Computed values

- TiPdSi in Pnma, Bi(Ti) defect, substituted fraction x = 1/8: PBEsol substitution energy E_sub 3.84 eV
- WCr₄Ga in F-43m, Cu(Cr) defect, substituted fraction x = 1/16: rev-vdW-DF2 (remark: doubtful: it includes the strain energy of another functional's geometry) substitution energy E_sub 1.18 eV
- CuHg₂AlTe₄ in Pmn2₁, Sn(Al) defect, substituted fraction x = 1/4: HSE06 (remark: doubtful: it includes the strain energy of another functional's geometry) substitution energy E_sub 1.81 eV
- HfSnS4 in P3m1, Nb substituting for Hf (site 1 of 2), 1 in 6: r2SCAN+rVV10 substitution energy E_sub 2.43 eV
- Sr₂Rh₄BiSb₃ in C222, Cd(Sb) defect (5-fold site), substituted fraction x = 1/9: HSE06 substitution energy E_sub 1.34 eV
- ordered CdS₀.₂Se₀.₂Te₀.₆ in P1, Ga(Cd) defect (next to 1 S, 2 Se and 1 Te), substituted fraction x = 1/15: r2SCAN substitution energy E_sub 1.20 eV
- Hf6PtSn in Pm-3, Cu substituting for Pt, 1 in 4: r2SCAN+SOC (remark: doubtful: it includes the strain energy of another functional's geometry) substitution energy E_sub 2.56 eV
- zirconium triselenide in P2₁/m, Ti(Se) defect (site 3 of 3), substituted fraction x = 1/24: MACE-MPA-0 (machine-learned potential) (remark: doubtful: it includes the strain energy of another functional's geometry) substitution energy E_sub 2.14 eV